At the GGA-PBEsol level, In₂Al₄NSb₅ in #156 (lattice fixed to that of In₂Ga₄NSb₅) shows a mean distance to the nearest neighbour of 2.518 Å and a mean distance from the Al site to its first shell of neighbours of 2.546 Å.
According to GGA-PBEsol, Mn3TeO6 in R-3 (remark: not the ground state) has a largest spin moment on one atom of 4.431 μB.
According to rev-vdW-DF2, a 2D form of GeSb₂Te₄ has a formation energy of -0.06 eV/atom.
At the PBE0@PBE level, La5YO9 in P3m1 (-0.75% biaxial strain in the (11-20) plane) shows a computed smallest direct gap of 6.525 eV.
At the GGA-PBEsol level, PtWO₄ in #13 shows a density of states within about 0.4 eV of the Fermi level of 0.392 states/eV per atom.
According to r²SCAN, CoPd₃GeSi₃ in #6 has a volume of 14.3 Å³/atom.
At the GGA-PBE level, W₂TiRuO₈ in #10 ((001) in-plane biaxial strain of +2%) shows a density of states within about 0.4 eV of the Fermi level of 0.475 states/eV per atom, an energy relative to the unstrained cell of 6.417 meV/atom and a mean in-plane stress, positive in tension of 4.729 GPa.
According to GGA-PBEsol, NbW₂Mo in #6 (ε = +1.5% along [100], all other strain components zero) has a density of states within about 0.2 eV of the Fermi level of 0.424 states/eV per atom and a mean Fermi velocity of 7.409 10⁵ m/s.
According to r²SCAN, NaGe5 in P-421m (-2% uniaxial strain along [110]) has a mean transverse strain of 0.340 %.
At the GGA-PBE level, CdZn5S6 in P3m1 shows a lattice constant a of 3.894 Å, a lattice constant c of 19.23 Å, a density of 4.153 g/cm³ and a mean distance to the nearest neighbour of 2.368 Å.
At the PBE+U level, CaCo₂Ge₂O₈ in #9 shows a lattice constant a of 9.226 Å, a lattice constant b of 5.380 Å, a lattice constant c of 15.33 Å and a β of the conventional cell of 90.60 °.
At the r²SCAN level, ZrTi₃N₄ in #221 shows a volume of 10.3 Å³/atom.